{"formula": "a-HfO₂ with 6.7 surface OH sites per nm²", "case": "band of the O-H stretch of weakly hydrogen-bonded OH bonded to two Hf (one mode per cell) at the reacting site after the step O-H* + O-HfCl3* → (O)2HfCl2* + HCl (earlier: HfCl4 binds at O-H and loses Cl as HCl), A_cell = 1.2 nm²", "xc": "r2SCAN+rVV10", "remark": "such values missed their lab check in r2SCAN+rVV10; one small patch, and a learned potential made the glass; the product may have lower forms; rough for a hydrogen-bonded group", "ν_anh (Morse estimate) [cm-1]": 3434}
{"formula": "α-cristobalite SiO₂(101) surface with 4.9 single silanol groups per nm²", "case": "band of the O-H stretch of hydrogen-bonded OH bonded to Si (one mode per cell) at the reacting site before the step O-HfCl3* + H2Se → O-HfCl2(SeH)* + HCl (earlier: HfCl4 binds at O-H and loses Cl as HCl), A_cell = 1.6 nm²", "xc": "r2SCAN+rVV10", "remark": "such values missed their lab check in r2SCAN+rVV10; rough for a hydrogen-bonded group", "ν_anh (Morse estimate) [cm-1]": 3417}